First-principles data

HSE06 hybrid DFT predicts that Sn$_3$Hg$_3$Rb$_4$F$_{18}$ [No. 12] has a calculated band gap of 3.33 eV.
r2SCAN+rVV10 predicts that PdSrCl$_6$ [No. 216] has a volume of 25.7 Å³/atom.
HSE06 hybrid DFT gives Ba$_2$H$_3$Cl [No. 164] a calculated least direct gap of 3.50 eV.
r2SCAN meta-GGA gives Sr$_3$LiSbO$_6$ [No. 167] a density of 5.23 g/cm³, an energy above competing phases of -52 meV/atom and a cohesive energy of 5.03 eV/atom.
r2SCAN meta-GGA gives Sn$_2$NiSr [No. 63] a share of sunlight that a flat surface absorbs of 47 %, a plasmonic quality −ε1/ε2 at 633 nm of 0.00, a reflectance at 633 nm of 44 %, a transmittance of daylight through a film 10 nm thick of 37 %, a contrast of the reflectance between polarisations at 633 nm of 2 points and a mean ε2 of the transitions between bands from 800 to 2500 nm of 21.7.
r2SCAN meta-GGA gives AuLiNa [No. 62] a width of the clear window above the lowest plasmon of 0.00 eV, a width of the hyperbolic range of photon energy of 0.00 eV, a chroma C* of 20, a lightness L* of 89, a redness a* of -7 and a yellowness b* of 19.
PBEsol, Reuss's bound at 300 K predicts that HfLa$_3$Sb$_5$ [No. 193] has a Reuss bulk modulus at 300 K by PBEsol of 65.5 GPa.
r2SCAN+rVV10 predicts that RbMgPO$_4$ (rubidium magnesium phosphate) [No. 33] has a volume of 15.5 Å³/atom.
r2SCAN+rVV10 gives Zn$_3$Au$_3$Rb$_2$ [No. 156] a formation energy of -0.21 eV/atom.
r2SCAN meta-GGA gives TcSiP [No. 8] a volume of 14.1 Å³/atom.
a learned potential, quasi-harmonic to first order, on a structure that the potential relaxed and DFT didn't gives Tl$_3$CdTb$_2$ [No. 156] a mean linear thermal expansion at 300 K by a learned potential of 17.2 10⁻⁶/K, a mean Grüneisen parameter at 300 K by a learned potential of 2.07, a thermal pressure coefficient at 300 K by a learned potential of 3.35 MPa/K, a thermal expansion along a at 300 K by a learned potential of 15.1 10⁻⁶/K, a thermal expansion along b at 300 K by a learned potential of 15.1 10⁻⁶/K and a thermal expansion along c at 300 K by a learned potential of 21.5 10⁻⁶/K.
r2SCAN meta-GGA gives Cs2RbAlF6 [Fm-3m] a calculated band gap of 7.67 eV.